* 4H-carborundum, C vacancy neighboring Ga substituting for Si (V_C–Ga_Si), 4H host, defect charge +1, C site (C–Si 4 × 1.89 Å) and Si site (Si–C 4 × 1.89–1.90 Å): r²SCAN (remark: such values missed their lab check; the frozen core may make Si's shifts 10 to 20% too large) initial-state Si 2p binding-energy shift from the perfect crystal (mean over 2 atoms 2.5 Å from the defect's centre, the lower in value of 2 sorts there) 1.01 eV, initial-state Si 2p binding-energy shift from the perfect crystal (one atom 2.5 Å from the defect's centre, the higher in value of 2 sorts there) 1.12 eV, initial-state Si 2p binding-energy shift from the perfect crystal (mean over 2 atoms 3.7 Å from the defect's centre) 0.16 eV, initial-state Si 2p binding-energy shift from the perfect crystal (mean over 2 atoms 3.9 Å from the defect's centre) 0.19 eV